Simulation summary

- Fr3HBrCl [C2/m]: PBE0+SOC volume 44.7 Å³/atom
- Al3P2N [I-4m2]: GGA-PBEsol energy of formation -0.66 eV/atom
- PtCo [Pmma]: GGA-PBEsol (remark: not the ground state) net moment 0.00 μB/atom; vs measured: PtCo (L1_0, P4/mmm): saturation moment per atom = 0.95 μB (sample only partially ordered, neutron diffraction)
- L12 Pt3Ti [Pm-3m]: MEAM (force field) (remark: without LO-TO splitting) top optical phonon 304 cm-1
- CuPdAu7 [P312]: PET-OMat-S (machine-learned potential) bulk modulus 139 GPa
- Ru5Ti3 [P-6m2]: r²SCAN computed band gap 0.00 eV
- ordered Sr0.5Ca0.5O [Pnma]: rigid-ion Morse (force field) lowest optical phonon at the zone centre (negative if imaginary) 36.45 cm⁻¹
- CdZn2BeTe4 [P-42m]: AM05 computed smallest direct gap 1.343 eV
- LaHF2 [R3m]: rVV10 volume 13.2 Å³/atom
- NaLi4NBr2 [R-3m]: PBEsol+D3(BJ) mean electron mass 0.31 m_e
- CuIn2Co [P4/mmm]: WC (remark: not the ground state) density of states within about 0.2 eV of the Fermi level 0.429 states/eV per atom, mean Fermi velocity 5.519 10⁵ m/s, spin polarisation near the Fermi level -19.00 %, largest spin moment on one atom 0.767 μB
- ordered AuAl0.5Ga0.5S2 [I-4]: GGA-PBEsol hole mass (harmonic mean over directions) 0.194 m_e
- Al4NPSb2 [Pm]: MACE-MPA-0 (machine-learned potential) volume 21.5 Å³/atom
- AlPdTi [P63/mmc], (0001) in-plane biaxial strain of -1%: r²SCAN density of states within about 0.2 eV of the Fermi level 0.724 states/eV per atom, energy relative to the unstrained cell 2.299 meV/atom, mean in-plane stress, positive in tension -2.547 GPa
- SbAsV2O8 [P2]: r²SCAN mean electron mass 1.32 m_e
- SnSr4P [P4/mmm]: GGA-PBEsol resistivity times mean free path, ρλ (in the basal plane) 41.20 10⁻¹⁶ Ω m², resistivity times mean free path, ρλ (along c) 33.26 10⁻¹⁶ Ω m², Poisson's ratio (Hill average) 0.270, longitudinal speed of sound in a polycrystal 3.762 km/s, transverse speed of sound in a polycrystal 2.111 km/s, elastic Debye temperature 212.2 K
- CdHgMg4S6 [P3m1]: GGA-PBEsol (remark: without LO-TO splitting) top optical phonon 389 cm-1
- AgLa5 [P4/mmm]: vdW-DF-cx density of states within about 0.2 eV of the Fermi level 1.349 states/eV per atom
- ZnBeTe2 [Pmn21], uniaxial strain ∥ [001]: +1.2%: r²SCAN lowest optical phonon at the zone centre (negative if imaginary) 54.97 cm⁻¹, mean electronic relative permittivity 7.371, long-wavelength refractive index (mean over directions) 2.715
- ordered In0.5Ga0.5As0.25Sb0.75 [Pmm2], (100) in-plane biaxial strain of +1%: SG4 energy relative to the unstrained cell 1.581 meV/atom, mean in-plane stress, positive in tension 0.923 GPa
- ordered Mg0.25Hg0.75S0.75Te0.25 [Pmn21], same cell size and shape as CdHg3S3Te: r2SCAN-L computed smallest direct gap 0.476 eV
- NiLaSc2 [P4mm]: LDA density of states within about 0.2 eV of the Fermi level 1.494 states/eV per atom, mean Fermi velocity 2.023 10⁵ m/s
- In6N3PAs2 [P31m], at 2 gigapascals: PET-MAD-S 1.6 (machine-learned potential) (remark: without LO-TO splitting) top optical phonon 520 cm-1
- Ga2B4As3Sb3 [P3m1], (0001) in-plane biaxial strain of -1%: r²SCAN lowest optical phonon at the zone centre (negative if imaginary) 50.20 cm⁻¹
- AlInTe3 [R3c]: r²SCAN energy of formation -0.37 eV/atom
- Zn2AgV [P4/mmm]: GGA-PBEsol elastic constant C13 116.3 GPa, elastic constant C33 165.7 GPa, elastic constant C44 79.88 GPa, Drude plasma energy (mean over directions) 4.888 eV, Drude plasma energy (in the basal plane) 5.183 eV, Drude plasma energy (along c) 4.236 eV
- VTaN [P-3m1]: GGA-PBEsol phonon-limited resistivity at 300 K 21.1 μΩ cm
- ordered In0.6Ga0.2Al0.2P [Imm2]: GGA-PBEsol (remark: doubtful) static permittivity 13.1
- ordered In0.5Al0.5P0.75As0.25 [R3m]: GFN1-xTB (tight binding) lowest optical phonon at the zone centre (negative if imaginary) 22.40 cm⁻¹
- cadmium germanium nitride [I-42d]: r²SCAN energy of formation -0.10 eV/atom
- ScSb2InO6 [R3]: HLE17 (remark: doubtful) hole mass (harmonic mean over directions) 3.942 m_e
- tetragonal yttrium dicarbide, uniaxial strain ∥ [110]: -1%: HISS (remark: without LO-TO splitting) top optical phonon 1779 cm-1